{"formula": "Ge3SiO8", "sg": "C2/m", "case": "-1% uniaxial strain along [001]", "xc": "r2SCAN", "maximum first-shell Ge–neighbour separation r_max [Å]": 1.909, "average transverse strain [%]": 0.322}
{"formula": "GeSiO4", "sg": "Imm2, No. 44", "case": "under an applied pressure of 5 GPa", "xc": "r2SCAN", "maximum first-shell Ge–neighbour separation r_max [Å]": 1.739, "volumetric strain [%]": -12.76}
{"formula": "PbGeO2", "sg": "Cm, No. 8", "case": "under an applied pressure of 4 GPa", "xc": "rev-vdW-DF2", "maximum first-shell Ge–neighbour separation r_max [Å]": 1.978, "volumetric strain [%]": -10.14}
{"formula": "Mo10Ge3Si3", "sg": "Fmm2, No. 42", "xc": "PBE", "maximum first-shell Ge–neighbour separation r_max [Å]": 2.849}
{"formula": "Pd3Zn3SnGe", "sg": "Pm, No. 6", "case": "ε_biax = +3.6% in the (001) plane", "xc": "PBEsol", "maximum first-shell Ge–neighbour separation r_max [Å]": 2.933, "strain along the (001) plane normal [%]": -4.354}
{"formula": "CrGeTe2", "sg": "Pnnm, No. 58", "case": "ε_biax = +1.6% in the (001) plane", "xc": "PBE", "maximum first-shell Ge–neighbour separation r_max [Å]": 3.005, "strain along the (001) plane normal [%]": -1.448}
{"formula": "Sn2GeSiO8", "sg": "P2/m, No. 10", "case": "ε_biax = -1% in the (001) plane", "xc": "PBEsol", "maximum first-shell Ge–neighbour separation r_max [Å]": 1.916, "strain along the (001) plane normal [%]": 1.215}
{"formula": "CoNiGeSi", "sg": "Pmc21", "case": "-2% uniaxial strain along [001]", "xc": "PBEsol", "maximum first-shell Ge–neighbour separation r_max [Å]": 2.700, "average transverse strain [%]": 0.999}
{"formula": "Ta2SiGe", "sg": "Pmmm", "case": "at 1.5 GPa", "xc": "PBE", "maximum first-shell Ge–neighbour separation r_max [Å]": 2.620, "volumetric strain [%]": -0.870}
{"formula": "Ge6SSe2Te3", "sg": "C2, No. 5", "case": "ε_biax = -0.5% in the (001) plane", "xc": "PBE", "maximum first-shell Ge–neighbour separation r_max [Å]": 3.113, "strain along the (001) plane normal [%]": 0.356}
{"formula": "Si6Ge3CSn2", "sg": "Cm", "case": "-1.5% biaxial strain in the (001) plane", "xc": "r2SCAN", "maximum first-shell Ge–neighbour separation r_max [Å]": 2.409, "strain along the (001) plane normal [%]": 0.905}
{"formula": "GeSiN2O", "sg": "Cm", "case": "-2.25% biaxial strain in the (100) plane", "xc": "PBEsol", "maximum first-shell Ge–neighbour separation r_max [Å]": 1.836, "strain along the (100) plane normal [%]": 0.434}
{"formula": "PdNiGeSi", "sg": "Pm, No. 6", "case": "under an applied pressure of 9 GPa", "xc": "r2SCAN", "maximum first-shell Ge–neighbour separation r_max [Å]": 2.743, "volumetric strain [%]": -4.983}
{"formula": "SnGeTe2", "sg": "Pmn21, No. 31", "xc": "rev-vdW-DF2", "maximum first-shell Ge–neighbour separation r_max [Å]": 2.837}
{"formula": "Ge2Sb2S5", "sg": "Cm, No. 8", "case": "-0.8% uniaxial strain parallel to [001]", "xc": "r2SCAN", "maximum first-shell Ge–neighbour separation r_max [Å]": 3.321, "average transverse strain [%]": 0.142}
{"formula": "Cu3GeO4", "sg": "Cm, No. 8", "case": "under an applied pressure of 3 GPa", "xc": "rev-vdW-DF2", "maximum first-shell Ge–neighbour separation r_max [Å]": 2.083, "volumetric strain [%]": -5.327}
{"formula": "Si8C7Ge", "sg": "Pm, No. 6", "case": "ε_biax = +0.5% in the (001) plane", "xc": "PBE", "maximum first-shell Ge–neighbour separation r_max [Å]": 2.260, "strain along the (001) plane normal [%]": -0.149}
{"formula": "GeSi2O6", "sg": "C2", "case": "+2% uniaxial strain along [001]", "xc": "PBE", "maximum first-shell Ge–neighbour separation r_max [Å]": 1.758, "average transverse strain [%]": -0.398}
{"formula": "SnGeSc2Sb2S8", "sg": "C222, No. 21", "case": "ε_biax = +3% in the (001) plane", "xc": "PBEsol", "maximum first-shell Ge–neighbour separation r_max [Å]": 2.961, "strain along the (001) plane normal [%]": -2.399}
{"formula": "SiGe7", "sg": "Cm, No. 8", "case": "under an applied pressure of 1 GPa", "xc": "r2SCAN", "maximum first-shell Ge–neighbour separation r_max [Å]": 2.459, "volumetric strain [%]": -1.278}
{"formula": "GeSc2Se2Te2", "sg": "Imm2, No. 44", "case": "under an applied pressure of 3 GPa", "xc": "PBE", "maximum first-shell Ge–neighbour separation r_max [Å]": 3.066, "volumetric strain [%]": -5.251}
{"formula": "Pd5PtGe3", "sg": "Amm2, No. 38", "xc": "PBEsol", "maximum first-shell Ge–neighbour separation r_max [Å]": 2.719}
{"formula": "VTi3Si2Ge2", "sg": "Pm, No. 6", "case": "ε_biax = -1.2% in the (010) plane", "xc": "r2SCAN", "maximum first-shell Ge–neighbour separation r_max [Å]": 2.898, "strain along the (010) plane normal [%]": 0.975}
{"formula": "WGeSi", "sg": "Cm, No. 8", "case": "-1.2% uniaxial strain parallel to [100]", "xc": "PBEsol", "maximum first-shell Ge–neighbour separation r_max [Å]": 2.695, "average transverse strain [%]": 0.199}